Calculated properties

La2TiFeO6 (P4/mmm) / GGA-PBE / volume per atom 12.1 A^3/atom